Calculations on YAl2N3 (100) [P2_1/m, monoclinic] (11.1 Å thick film) with r²SCAN+SOC (remark: doubtful: it includes the strain energy of another functional's geometry) yield a γ_surf of 2.89 J m⁻². With r²SCAN+D3(BJ), we obtain for HfSn3S8 [P-3m1, trigonal] a cell length a of 7.317 Å, a c-axis length of 5.947 Å, a ρ of 4.764 g cm⁻³, a mean distance to the closest neighbouring atom of 2.561 Å and a mean interlayer distance of 5.947 Å. Calculations on HfSiO4 (001) [P2_1/c, monoclinic] (5.0 Å thick film) with HSE06@PBE yield a calculated minimum vertical band gap of 5.045 eV. With LDA, we obtain for β-tridymite SiO2 [P6_3/mmc, hexagonal] (remark: doubtful: it includes the strain energy of another functional's geometry) a formation energy per atom of -3.12 eV atom⁻¹. When SiO2 (phase not stated) is measured, the formation enthalpy is -3.146 eV/atom (298 K).